Relaxed structures from a DFT study of Se on O's site in HfZrO4 (P21)

They can include metastable forms and reference structures, such as a clean host or a free molecule. Learned potentials proposed many of the starting structures, and made any amorphous part.

A periodic cell (Hf16O63SeZr16, charge +4), relaxed in r2SCAN with forces of up to 0.17 eV/Å left:
96
Lattice="-0.0046 0 10.5321 10.0993 0 5.2652 -0.0023 10.1551 5.266" pbc="T T T"
O 2.164 0.597 1.858
Zr 1.223 2.363 2.315
Zr 3.89 0.003 2.809
O 2.567 3.408 3.579
O 0.121 1.313 3.827
O 0.163 6.204 3.783
O 5.233 1.306 3.876
O 2.853 0.758 4.507
O 7.848 0.763 4.509
Hf 3.975 2.505 5.071
Se 0.998 3.808 5.055
Hf 1.189 0.037 5.446
Hf 6.196 0.034 5.437
Hf 1.432 6.338 5.396
O 2.204 8.143 5.924
O 2.115 2.856 6.003
O 7.271 3.347 6.005
O 9.918 1.245 6.381
O 4.85 1.297 6.488
O 4.861 6.371 6.451
O 4.821 3.81 6.612
O 7.165 5.821 7.133
O 2.119 0.6 7.243
O 7.227 0.788 7.15
O 2.119 5.805 7.219
Zr 6.24 2.577 7.739
Zr 6.17 7.631 7.721
Zr 1.149 2.434 7.9
Zr 8.797 5.096 7.955
Zr 1.131 7.695 7.977
Zr 3.828 5.098 8.053
O 2.876 3.231 8.583
O 2.911 8.345 8.604
O 7.888 8.328 8.58
O 8.062 3.25 8.684
O 0.148 1.141 9.139
O 5.235 1.292 9.137
O 5.196 6.363 9.12
O 0.173 6.328 9.172
O 5.248 3.824 9.282
O 5.249 8.914 9.301
O 0.166 3.752 9.374
O 0.164 8.924 9.397
O 7.845 0.626 9.779
O 2.842 0.721 9.827
O 2.825 5.82 9.825
O 7.836 5.838 9.762
Hf 3.897 2.53 10.328
Hf 8.746 7.58 10.326
Hf 3.88 7.624 10.355
Hf 8.691 2.284 10.458
Hf 6.162 0.021 10.708
Hf 1.169 5.049 10.725
Hf 6.176 5.091 10.676
O 2.234 3.247 11.247
O 7.16 3.297 11.211
O 2.185 8.371 11.194
O 7.255 8.456 11.243
O 4.854 6.372 11.728
O 9.904 1.22 11.757
O 4.832 1.293 11.767
O 9.804 6.46 11.79
O 9.935 3.72 11.873
O 4.807 3.823 11.916
O 4.856 8.899 11.897
O 10.024 8.928 12.003
O 7.274 0.828 12.341
O 2.17 5.826 12.422
O 7.211 5.796 12.393
Zr 1.176 7.64 12.877
Zr 6.211 2.593 12.98
Zr 6.267 7.647 12.966
Zr 8.902 5.12 13.323
Zr 3.885 5.158 13.267
Zr 8.907 10.146 13.266
Zr 3.86 10.154 13.318
O 7.938 3.266 13.844
O 7.991 8.282 13.831
O 2.89 8.291 13.896
O 5.321 6.389 14.368
O 5.18 3.828 14.527
O 5.321 8.938 14.513
O 0.182 8.71 14.642
O 7.887 5.803 15.067
O 3.079 5.854 15.068
Hf 8.852 2.506 15.617
Hf 8.862 7.622 15.643
Hf 4.089 7.681 15.555
Hf 6.188 5.091 15.924
Hf 1.148 10.066 15.91
O 7.194 8.377 16.495
O 9.875 6.33 16.972
O 4.833 8.916 17.147
O 9.878 8.868 17.194
O 9.983 3.787 17.336
Zr 8.858 10.115 18.566

A periodic cell (Hf16O63SeZr16, charge -2), relaxed in r2SCAN with forces of up to 0.24 eV/Å left:
96
Lattice="-0.0046 0 10.5321 10.0993 0 5.2652 -0.0023 10.1551 5.266" pbc="T T T"
O 2.127 0.538 1.891
Zr 1.261 2.393 2.327
Zr 3.876 0.008 2.855
O 2.984 3.177 3.264
O 0.11 1.035 3.736
O 0.171 6.38 3.847
O 5.285 1.269 3.873
Se 0.239 3.563 4.325
O 7.911 0.718 4.524
O 2.791 0.811 4.535
O 2.908 5.826 4.553
Hf 3.886 2.582 5.077
Hf 1.1 0.034 5.375
Hf 6.213 0.034 5.4
Hf 1.299 5.316 5.65
O 2.155 8.241 5.91
O 7.269 3.29 5.992
O 2.422 3.438 6.105
O 9.937 1.235 6.369
O 4.817 1.279 6.433
O 4.858 6.351 6.448
O 4.935 3.834 6.692
O 0.169 4.046 6.991
O 2.129 0.723 7.126
O 7.195 0.732 7.132
O 7.177 5.775 7.201
O 2.262 5.934 7.315
Zr 6.206 2.535 7.727
Zr 6.239 7.628 7.707
Zr 1.257 2.581 7.79
Zr 1.141 7.666 7.794
Zr 3.807 -0.001 8
Zr 8.904 5.08 8.047
Zr 3.922 5.075 8.087
O 2.87 8.35 8.638
O 7.921 8.382 8.569
O 7.832 3.164 8.681
O 2.95 3.271 8.676
O 5.138 1.244 9.068
O 0.205 1.258 9.096
O 0.183 6.287 9.123
O 5.216 6.377 9.129
O 5.305 3.851 9.346
O 0.182 8.793 9.335
O 5.236 8.892 9.311
O 0.198 3.75 9.449
O 7.822 0.364 9.713
O 2.834 0.732 9.796
O 7.859 5.922 9.775
O 2.863 5.809 9.88
Hf 8.909 7.642 10.323
Hf 3.993 2.545 10.371
Hf 3.845 7.621 10.356
Hf 8.348 2.141 10.494
Hf 6.092 0.051 10.696
Hf 1.163 5.055 10.701
Hf 6.254 5.162 10.729
O 2.254 3.259 11.229
O 2.182 8.384 11.222
O 7.254 8.416 11.215
O 7.524 3.675 11.476
O 9.888 1.338 11.701
O 4.836 6.378 11.742
O 9.871 6.434 11.748
O 4.669 1.209 11.841
O 4.896 3.839 11.883
O 4.841 8.909 11.883
O 9.929 8.884 11.876
O 7.337 0.812 12.312
O 2.147 5.79 12.465
O 7.186 5.925 12.455
Zr 6.226 2.518 12.868
Zr 1.157 7.622 12.965
Zr 6.197 7.668 12.991
Zr 8.879 10.063 13.231
Zr 8.96 0.045 13.304
Zr 8.84 5.022 13.299
Zr 3.86 5.07 13.32
O 7.978 8.19 13.807
O 7.939 3.208 13.906
O 2.864 8.32 13.853
O 5.241 6.364 14.38
O 0.184 8.887 14.54
O 5.244 3.839 14.591
O 5.214 8.902 14.555
O 7.903 5.771 15.122
Hf 8.91 2.528 15.633
Hf 3.893 7.62 15.61
Hf 8.875 7.587 15.606
Hf 1.187 10.105 15.904
Hf 6.214 5.072 15.961
O 7.195 8.318 16.477
O 9.885 6.341 16.995
O 9.919 3.779 17.225
O 4.825 8.877 17.188
O 9.884 8.904 17.155

A periodic cell (Hf16O63SeZr16, charge -1, atomic moments summing to 0.7 μB), relaxed in r2SCAN with forces of up to 0.44 eV/Å left:
96
Lattice="-0.0046 0 10.5321 10.0993 0 5.2652 -0.0023 10.1551 5.266" pbc="T T T"
O 2.159 0.564 1.868
Zr 1.247 2.396 2.329
Zr 3.887 0.018 2.833
O 2.985 3.168 3.273
O 0.103 1.042 3.734
O 5.286 1.262 3.859
O 0.172 6.386 3.865
Se 0.254 3.574 4.304
O 2.807 0.801 4.529
O 2.899 5.822 4.562
Hf 3.864 2.575 5.093
Hf 1.128 0.021 5.377
Hf 6.22 0.017 5.405
Hf 1.286 5.33 5.659
O 2.159 8.247 5.914
O 7.27 3.296 5.979
O 2.403 3.446 6.109
O 9.947 1.239 6.354
O 4.828 1.272 6.429
O 4.854 6.356 6.455
O 4.93 3.832 6.693
O 0.099 4.03 6.961
O 2.154 0.727 7.129
O 7.206 0.73 7.115
O 7.168 5.775 7.215
O 2.247 5.932 7.327
Zr 6.213 2.531 7.715
Zr 6.227 7.618 7.728
Zr 1.233 2.584 7.767
Zr 1.16 7.688 7.795
Zr 3.828 0.001 8.007
Zr 8.898 5.079 8.049
Zr 3.91 5.067 8.089
O 2.881 8.37 8.639
O 7.908 8.4 8.576
O 7.846 3.144 8.659
O 2.925 3.268 8.669
O 5.178 1.249 9.093
O 0.197 1.265 9.081
O 5.212 6.362 9.132
O 0.204 6.315 9.155
O 0.189 8.805 9.331
O 5.234 8.888 9.314
O 0.199 3.773 9.439
O 5.277 3.818 9.361
O 7.831 0.349 9.7
O 2.848 0.743 9.801
O 7.859 5.909 9.787
O 2.863 5.806 9.886
Hf 8.91 7.637 10.321
Hf 3.927 2.545 10.361
Hf 3.848 7.616 10.364
Hf 8.421 2.101 10.457
Hf 1.159 5.074 10.715
Hf 6.24 5.133 10.716
O 2.24 3.273 11.233
O 2.181 8.376 11.224
O 7.262 8.405 11.224
O 7.333 3.5 11.353
O 9.919 1.328 11.695
O 4.837 6.362 11.743
O 4.788 1.263 11.797
O 9.866 6.449 11.779
O 4.883 3.821 11.921
O 4.852 8.895 11.894
O 9.945 8.894 11.867
O 7.352 0.908 12.249
O 2.142 5.797 12.474
O 7.191 5.841 12.458
Zr 6.217 2.589 12.998
Zr 1.152 7.632 12.976
Zr 6.208 7.624 12.987
Zr 8.88 10.051 13.217
Zr 8.942 0.055 13.296
Zr 3.84 5.067 13.322
Zr 8.899 5.098 13.346
O 7.987 8.166 13.803
O 7.939 3.264 13.89
O 2.859 8.335 13.861
O 5.236 6.341 14.385
O 0.172 8.897 14.535
O 5.254 3.818 14.607
O 5.221 8.876 14.551
O 7.884 0.751 15.024
O 7.907 5.794 15.148
Hf 8.917 2.543 15.63
Hf 3.885 7.608 15.607
Hf 8.884 7.609 15.623
Hf 1.186 10.105 15.888
Hf 6.218 5.082 15.975
Hf 6.105 10.143 15.952
O 7.195 8.332 16.495
O 9.877 6.35 17.013
O 9.913 3.781 17.218
O 4.824 8.886 17.187
O 9.881 8.911 17.158

A periodic cell (Hf16O63SeZr16, charge +1, atomic moments summing to 0.8 μB), relaxed in r2SCAN with forces of up to 0.15 eV/Å left:
96
Lattice="-0.0046 0 10.5321 10.0993 0 5.2652 -0.0023 10.1551 5.266" pbc="T T T"
O 2.182 0.528 1.841
Zr 1.302 2.361 2.268
Zr 3.888 0.019 2.837
O 3.012 3.148 3.238
O 0.091 1.071 3.74
O 5.274 1.278 3.856
O 0.163 6.361 3.898
Se 0.422 3.511 4.364
O 2.816 0.799 4.523
O 2.886 5.828 4.559
Hf 3.892 2.566 5.069
Hf 1.159 0.011 5.394
Hf 6.219 0.021 5.417
Hf 1.256 5.423 5.657
O 2.251 3.411 5.95
O 2.128 8.2 5.916
O 7.277 3.341 5.993
O 9.967 1.233 6.326
O 4.859 1.296 6.441
O 4.852 6.37 6.473
O 4.869 3.83 6.658
O 0.036 4.02 6.92
O 2.179 0.754 7.126
O 7.241 0.788 7.097
O 7.17 5.788 7.223
O 2.225 5.909 7.336
Zr 6.242 2.569 7.697
Zr 6.206 7.635 7.748
Zr 1.198 2.584 7.784
Zr 1.155 7.705 7.823
Zr 3.844 0.031 8.02
Zr 3.914 5.099 8.101
Zr 8.86 5.105 8.051
O 2.925 3.27 8.595
O 7.897 8.388 8.595
O 7.955 3.189 8.681
O 2.882 8.375 8.651
O 0.185 1.256 9.065
O 5.235 1.282 9.113
O 0.207 6.337 9.188
O 5.225 6.378 9.155
O 5.285 3.832 9.32
O 0.17 8.835 9.347
O 5.234 8.902 9.321
O 0.18 3.784 9.45
O 7.754 0.493 9.694
O 2.863 0.759 9.802
O 7.872 5.879 9.814
O 2.87 5.808 9.891
Hf 3.928 2.554 10.332
Hf 8.893 7.643 10.345
Hf 3.851 7.628 10.384
Hf 8.524 2.132 10.485
Hf 1.16 5.085 10.732
Hf 6.215 5.134 10.713
O 2.241 3.272 11.185
O 2.177 8.376 11.239
O 7.258 8.415 11.248
O 7.223 3.378 11.269
O 9.941 1.313 11.708
O 4.848 1.286 11.756
O 4.838 6.374 11.751
O 9.834 6.477 11.827
O 4.866 3.84 11.906
O 4.856 8.909 11.914
O 9.942 8.91 11.885
O 7.354 0.919 12.202
O 2.14 5.801 12.479
O 7.188 5.797 12.458
Zr 6.209 2.608 13.009
Zr 1.153 7.63 12.993
Zr 6.212 7.617 12.993
Zr 8.878 10.073 13.216
Zr 8.915 0.037 13.302
Zr 3.842 5.073 13.312
Zr 8.906 5.121 13.379
O 7.961 8.219 13.841
O 7.936 3.264 13.877
O 2.844 8.372 13.881
O 5.225 6.351 14.392
O 0.15 8.883 14.544
O 5.262 3.829 14.599
O 5.216 8.879 14.56
O 7.868 0.761 15.01
O 7.89 5.825 15.155
Hf 8.905 2.535 15.636
Hf 3.866 7.605 15.602
Hf 8.893 7.619 15.647
Hf 1.193 10.082 15.863
Hf 6.198 5.106 15.963
Hf 6.086 10.095 15.962
O 7.198 8.366 16.514
O 9.863 6.349 17.035
O 4.812 8.893 17.195
O 9.89 8.911 17.178
O 9.945 3.78 17.285

A periodic cell (Hf16O63SeZr16, charge +3, atomic moments summing to 0.8 μB), relaxed in r2SCAN with forces of up to 0.21 eV/Å left:
96
Lattice="-0.0046 0 10.5321 10.0993 0 5.2652 -0.0023 10.1551 5.266" pbc="T T T"
O 2.183 0.505 1.83
Zr 1.398 2.384 2.162
Zr 3.889 0.006 2.831
O 3.056 3.111 3.207
O 0.182 1.195 3.808
O 5.272 1.287 3.865
O 0.165 6.249 3.92
O 2.854 0.759 4.545
Se 0.601 3.243 4.484
O 2.872 5.769 4.578
Hf 3.972 2.518 5.026
Hf 6.222 0.002 5.425
O 2 3.242 5.671
Hf 1.198 5.464 5.667
O 2.09 8.153 5.913
O 7.31 3.395 6.049
O 9.986 1.248 6.342
O 4.9 1.3 6.454
O 4.844 6.367 6.485
O 4.809 3.812 6.608
O 0.078 4.046 6.926
O 2.2 0.79 7.147
O 7.28 0.833 7.085
O 7.15 5.796 7.221
O 2.21 5.898 7.296
Zr 6.252 2.585 7.697
Zr 6.191 7.641 7.749
Zr 1.15 7.728 7.836
Zr 1.152 2.552 7.862
Zr 3.853 0.019 8.034
Zr 8.807 5.09 8.031
Zr 3.908 5.12 8.101
O 2.921 3.272 8.514
O 7.882 8.381 8.606
O 8.077 3.187 8.746
O 2.886 8.365 8.653
O 0.175 1.219 9.093
O 5.254 1.276 9.104
O 0.201 6.372 9.198
O 5.224 6.383 9.168
O 5.312 3.834 9.279
O 0.175 8.934 9.338
O 5.236 8.909 9.316
O 0.148 3.783 9.49
O 7.777 0.513 9.697
O 2.858 0.769 9.8
O 7.868 5.868 9.812
O 2.864 5.813 9.874
Hf 3.958 2.547 10.293
Hf 3.86 7.625 10.386
Hf 8.858 7.628 10.355
Hf 8.488 2.113 10.579
Hf 1.152 5.109 10.734
Hf 6.204 5.148 10.723
Hf 1.217 10.132 10.738
O 2.269 3.288 11.119
O 7.22 3.41 11.296
O 2.185 8.362 11.273
O 7.256 8.423 11.261
O 4.861 1.29 11.745
O 9.951 1.302 11.755
O 4.835 6.383 11.766
O 9.81 6.494 11.847
O 4.856 3.847 11.879
O 4.863 8.911 11.923
O 9.929 8.929 11.9
O 7.375 0.952 12.189
O 2.143 5.791 12.478
O 7.186 5.812 12.464
Zr 6.2 2.627 12.998
Zr 1.143 7.591 13.014
Zr 6.218 7.622 13.014
Zr 8.884 10.116 13.211
Zr 8.901 0.001 13.313
Zr 3.852 5.083 13.303
Zr 8.89 5.131 13.399
O 7.969 8.276 13.836
O 7.938 3.268 13.887
O 2.824 8.373 13.902
O 5.204 6.353 14.402
O 5.289 3.829 14.579
O 0.135 8.831 14.557
O 5.205 8.871 14.571
O 7.857 0.767 15.008
O 7.867 5.874 15.143
Hf 8.873 2.51 15.646
Hf 3.845 7.585 15.609
Hf 8.897 7.655 15.644
Hf 1.191 10.051 15.861
Hf 6.185 5.128 15.957
Hf 6.087 10.08 15.957
O 7.209 8.389 16.533
O 9.841 6.353 17.038
O 4.801 8.888 17.185
O 9.905 8.899 17.194
O 10.025 3.799 17.384

A periodic cell (Hf16O63SeZr16, charge +6), relaxed in r2SCAN with forces of up to 0.41 eV/Å left:
96
Lattice="-0.0046 0 10.5321 10.0993 0 5.2652 -0.0023 10.1551 5.266" pbc="T T T"
O 2.173 0.316 1.774
O 0.324 3.937 2.219
Zr 1.434 2.019 2.442
O 2.81 3.448 3.273
Se 1.433 4.724 3.429
O 0.195 6.179 3.756
O 5.175 1.276 3.87
O 0.035 1.431 3.869
O 2.638 1.023 4.25
O 2.812 5.717 4.546
Hf 3.895 2.554 5.164
Hf 1.172 0.035 5.38
O 2.072 8.15 5.882
O 2.258 3.351 6.031
Hf 1.232 5.147 5.959
O 7.594 3.564 6.216
O 4.855 1.283 6.444
O 10.007 1.338 6.402
O 4.774 6.321 6.46
O 4.997 3.784 6.702
O 2.227 0.756 7.038
O 7.318 0.885 6.962
O 7.117 5.928 7.136
O 2.218 5.893 7.409
Zr 6.168 7.66 7.704
Zr 1.205 2.445 7.804
Zr 6.29 2.526 7.785
Zr 1.126 7.747 7.776
Zr 8.888 0.031 7.971
Zr 8.623 5.047 7.989
Zr 3.961 5.055 8.121
Zr 3.925 10.088 8.069
O 7.883 8.331 8.596
O 2.845 3.313 8.651
O 2.867 8.358 8.671
O 8.009 3.271 8.798
O 0.099 1.158 9.057
O 5.19 1.263 9.084
O 0.191 6.348 9.129
O 5.225 6.362 9.155
O 5.225 8.895 9.283
O 0.177 8.979 9.268
O 5.272 3.801 9.352
O 7.714 0.681 9.624
O 0.063 3.733 9.552
O 2.782 0.751 9.726
O 7.888 5.845 9.774
O 2.868 5.777 9.987
Hf 3.851 2.514 10.325
Hf 3.857 7.608 10.363
Hf 8.851 7.614 10.369
Hf 8.591 2.192 10.556
Hf 1.185 4.986 10.66
Hf 6.233 5.111 10.706
Hf 6.164 10.15 10.669
O 2.188 8.387 11.239
O 7.244 8.409 11.226
O 2.18 3.127 11.257
O 7.251 3.42 11.329
O 4.823 1.242 11.745
O 9.96 1.234 11.718
O 4.845 6.375 11.771
O 9.834 6.392 11.807
O 9.856 8.94 11.84
O 4.876 3.796 11.937
O 4.865 8.898 11.887
O 7.387 0.968 12.137
O 10.007 3.82 12.083
O 7.168 5.828 12.464
O 2.171 5.665 12.642
Zr 1.105 7.709 12.919
Zr 6.212 2.528 12.986
Zr 6.261 7.673 12.997
Zr 4.187 5.125 13.307
Zr 3.846 10.135 13.285
Zr 8.839 5.091 13.405
O 7.955 8.363 13.845
O 2.821 8.306 13.855
O 7.824 3.295 13.962
O 5.276 6.386 14.457
O 0.134 8.773 14.493
O 5.183 8.879 14.545
O 5.214 3.813 14.628
O 7.757 0.74 14.889
O 7.861 5.9 15.095
Hf 8.767 2.37 15.571
Hf 3.823 7.613 15.616
Hf 8.915 7.622 15.598
Hf 1.138 10.038 15.806
Hf 6.103 10.103 15.907
Hf 6.22 5.122 15.981
O 7.241 8.454 16.517
O 9.936 6.272 16.955
O 4.79 8.865 17.132
O 9.885 8.883 17.103
Zr 8.844 10.09 18.501

A periodic cell (Hf16O63SeZr16, charge +5, atomic moments summing to 0.8 μB), relaxed in r2SCAN with forces of up to 0.25 eV/Å left:
96
Lattice="-0.0046 0 10.5321 10.0993 0 5.2652 -0.0023 10.1551 5.266" pbc="T T T"
O 2.169 0.601 1.864
Zr 1.244 2.367 2.278
Zr 3.896 0.001 2.819
O 2.594 3.377 3.582
O 0.148 6.128 3.779
O 5.26 1.299 3.868
O 0.141 1.433 3.909
O 2.872 0.764 4.526
Hf 4.025 2.493 5.065
Se 1.077 3.778 5.066
Hf 6.208 0.023 5.439
Hf 1.394 6.427 5.383
Hf 1.212 0.038 5.467
O 2.229 8.16 5.946
O 2.176 2.898 6.031
O 7.295 3.367 6.026
O 9.921 1.24 6.394
O 4.872 1.291 6.492
O 4.854 6.365 6.454
O 4.834 3.808 6.606
O 7.246 0.791 7.134
O 7.165 5.83 7.125
O 2.147 0.623 7.245
O 2.101 5.812 7.187
Zr 6.247 2.574 7.747
Zr 6.17 7.62 7.732
Zr 1.166 2.41 7.934
Zr 8.777 5.058 7.948
Zr 3.812 5.1 8.044
Zr 1.137 7.694 7.998
O 2.881 3.234 8.584
O 2.906 8.362 8.617
O 7.88 8.366 8.586
O 8.065 3.223 8.73
O 5.245 1.282 9.142
O 5.17 6.362 9.116
O 0.161 1.106 9.156
O 0.159 6.34 9.179
O 0.173 3.748 9.35
O 5.245 3.82 9.282
O 5.249 8.91 9.305
O 0.162 8.968 9.406
O 7.834 0.563 9.738
O 7.791 5.851 9.73
O 2.848 0.717 9.833
O 2.801 5.839 9.803
Hf 3.906 2.523 10.327
Hf 8.706 7.547 10.316
Hf 3.877 7.627 10.361
Hf 8.593 2.185 10.54
Hf 1.159 5.057 10.714
Hf 6.148 5.102 10.672
O 2.238 3.252 11.234
O 7.158 3.356 11.233
O 2.182 8.371 11.209
O 7.257 8.457 11.251
O 4.837 6.372 11.734
O 9.937 1.236 11.793
O 4.858 1.29 11.778
O 9.995 3.718 11.77
O 9.788 6.46 11.789
O 4.791 3.824 11.916
O 4.86 8.898 11.903
O 10.053 8.933 12.035
O 7.374 0.936 12.229
O 2.159 5.81 12.415
O 7.204 5.812 12.382
Zr 1.164 7.617 12.877
Zr 6.207 2.621 12.976
Zr 6.268 7.642 12.972
Zr 8.879 5.139 13.33
Zr 3.871 5.157 13.27
Zr 3.873 10.14 13.323
Zr 8.914 10.151 13.256
O 7.953 3.277 13.84
O 8.002 8.277 13.82
O 2.885 8.27 13.905
O 5.294 6.38 14.374
O 5.202 3.828 14.522
O 5.319 8.925 14.519
O 0.216 8.622 14.689
O 7.84 0.779 15.017
O 7.875 5.821 15.049
O 3.031 5.823 15.085
Hf 8.858 2.512 15.62
Hf 8.861 7.642 15.649
Hf 4.09 7.67 15.563
Hf 6.186 5.096 15.932
Hf 1.157 10.049 15.923
Hf 6.144 10.153 15.971
O 7.198 8.39 16.513
O 9.864 6.332 16.967
O 4.837 8.911 17.156
O 9.885 8.879 17.212
O 9.979 3.775 17.311
Zr 8.853 10.125 18.569

A periodic cell (Hf16O63SeZr16, charge +4), relaxed in r2SCAN with forces of up to 0.19 eV/Å left:
96
Lattice="-0.0046 0 10.5321 10.0993 0 5.2652 -0.0023 10.1551 5.266" pbc="T T T"
Zr 1.083 2.73 2.551
O 2.887 3.217 3.355
O 0.292 1.264 3.837
O 0.199 6.333 3.88
O 5.537 1.316 4.055
O 0.188 3.841 4.065
O 2.97 0.738 4.449
O 2.847 5.855 4.554
O 8.211 0.527 4.733
Hf 3.916 2.546 5.138
Hf 1.248 0.008 5.421
Hf 1.183 5.108 5.444
O 7.209 3.213 5.981
O 2.237 3.317 5.976
O 2.259 8.377 5.975
O 4.883 6.298 6.435
O 4.875 1.244 6.511
O 9.895 1.407 6.571
Se 2.499 9.999 6.621
O 4.873 3.777 6.693
O 2.203 0.729 7.219
O 2.165 5.826 7.185
O 7.221 5.752 7.152
O 7.209 0.683 7.29
Zr 1.188 2.586 7.684
Zr 6.283 7.524 7.714
Zr 6.208 2.526 7.795
Zr 1.128 7.555 7.827
Zr 3.856 5.051 8.045
Zr 8.939 0.006 8.143
Zr 8.907 5.115 8.067
Zr 4.36 10.138 8.325
O 2.891 8.442 8.543
O 7.958 3.236 8.605
O 7.938 8.271 8.574
O 2.868 3.218 8.688
O 0.075 1.343 8.968
O 5.203 6.318 9.098
O 5.063 1.238 9.213
O 0.17 6.337 9.15
O 0.196 3.826 9.326
O 5.251 3.8 9.341
O 0.227 8.892 9.334
O 5.382 8.818 9.415
O 7.878 5.806 9.815
O 2.82 5.857 9.806
O 7.9 0.76 9.865
O 2.58 0.646 10.26
Hf 8.884 7.548 10.335
Hf 3.892 2.626 10.428
Hf 8.914 2.558 10.373
Hf 3.886 7.569 10.366
Hf 0.484 0.092 10.476
Hf 6.22 0.003 10.712
Hf 1.165 5.079 10.697
Hf 6.206 5.091 10.694
Hf 6.381 10.144 10.829
O 7.241 3.272 11.244
O 2.277 8.39 11.25
O 2.168 3.239 11.307
O 7.266 8.286 11.264
O 9.938 1.263 11.66
O 4.846 6.358 11.725
O 4.82 1.309 11.843
O 9.914 6.367 11.755
O 4.842 3.839 11.906
O 9.908 3.822 11.912
O 9.853 8.893 11.889
O 4.936 8.882 11.953
O 2.145 5.756 12.45
O 7.127 0.718 12.513
O 7.194 5.736 12.452
Zr 6.24 2.632 12.994
Zr 1.212 7.599 12.984
Zr 6.294 7.587 13.011
Zr 3.913 10.076 13.25
Zr 3.839 5.071 13.331
Zr 8.908 5.08 13.326
O 7.924 3.257 13.914
O 2.913 8.325 13.906
O 7.987 8.316 13.89
O 5.246 6.32 14.379
O 0.123 8.813 14.47
O 5.208 3.809 14.584
O 5.303 8.868 14.597
O 7.896 5.814 15.097
Hf 8.887 2.637 15.634
Hf 4.013 7.534 15.559
Hf 8.935 7.618 15.644
Hf 6.238 5.022 15.952
O 7.321 8.432 16.528
O 9.924 6.375 17.003
O 9.987 8.895 17.15
O 9.867 3.885 17.175
O 4.951 8.852 17.22
Zr 8.849 10.093 18.424

A periodic cell (Hf16O63SeZr16, charge +4), relaxed in r2SCAN with forces of up to 0.46 eV/Å left:
96
Lattice="-0.0046 0 10.5321 10.0993 0 5.2652 -0.0023 10.1551 5.266" pbc="T T T"
O 0.11 1.272 1.207
Zr 1.098 2.746 2.494
Zr 4.658 0.099 2.825
O 2.898 3.189 3.341
O 0.253 1.285 3.858
O 0.145 6.353 3.859
O 0.173 3.847 4.023
O 5.445 1.439 4.063
O 2.838 0.476 4.245
O 2.793 5.881 4.534
O 8.017 0.636 4.65
Hf 3.929 2.636 5.138
Hf 1.153 5.087 5.404
Hf 6.304 0.026 5.572
O 2.186 3.286 5.925
O 7.212 3.26 5.933
O 2.188 8.559 6.064
O 4.813 6.355 6.447
O 4.814 1.283 6.489
O 4.825 3.834 6.625
O 2.166 0.764 7.081
O 2.11 5.839 7.127
O 7.172 5.758 7.146
O 7.276 0.773 7.223
Zr 1.154 2.573 7.703
Zr 6.215 2.6 7.734
Zr 0.952 7.484 7.679
Zr 6.267 7.539 7.691
Se 2.22 9.873 7.866
Zr 3.82 5.132 8.048
Zr 3.843 0.035 8.068
Zr 8.878 5.118 8.052
O 2.888 8.319 8.466
O 2.837 3.325 8.61
O 7.935 3.258 8.602
O 7.928 8.278 8.561
O 0.138 1.256 9.039
O 5.208 1.293 9.123
O 0.1 6.287 9.093
O 5.17 6.389 9.119
O 0.165 3.778 9.329
O 5.221 3.853 9.285
O 0.15 8.833 9.343
O 5.37 8.893 9.381
O 7.837 5.827 9.794
O 2.779 5.933 9.786
O 7.932 0.745 9.852
O 2.78 0.811 9.878
Hf 3.839 2.599 10.329
Hf 8.91 2.56 10.342
Hf 8.84 7.614 10.321
Hf 3.892 7.645 10.415
Hf 6.237 0.007 10.615
Hf 1.145 5.077 10.656
Hf 6.165 5.117 10.668
Hf 1.064 10.126 10.781
O 7.242 3.289 11.227
O 2.205 8.38 11.231
O 2.176 3.292 11.271
O 7.2 8.322 11.256
O 9.806 1.264 11.736
O 4.857 1.367 11.716
O 9.822 6.324 11.709
O 4.797 6.39 11.727
O 9.812 8.868 11.835
O 9.903 3.806 11.899
O 4.826 3.874 11.884
O 4.856 8.915 11.97
O 2.097 5.747 12.443
O 7.125 5.732 12.457
O 6.964 0.613 12.579
Zr 6.234 2.702 12.952
Zr 1.155 7.59 12.976
Zr 6.218 7.615 13.021
Zr 8.84 5.022 13.31
Zr 3.824 5.11 13.311
Zr 8.95 10.143 13.337
O 7.95 3.183 13.889
O 2.781 8.415 13.947
O 7.919 8.361 13.859
O 5.159 6.392 14.393
O 5.206 3.883 14.547
O 0.11 8.856 14.494
O 5.199 8.91 14.592
O 7.835 5.826 15.051
Hf 8.91 2.513 15.637
Hf 3.858 7.641 15.618
Hf 8.874 7.588 15.616
Hf 1.038 10.119 15.697
Hf 6.186 5.094 15.933
O 7.262 8.383 16.477
O 9.88 6.348 16.966
O 9.834 3.829 17.171
O 4.938 8.87 17.163
O 9.909 8.893 17.181
Zr 8.811 10.148 18.548
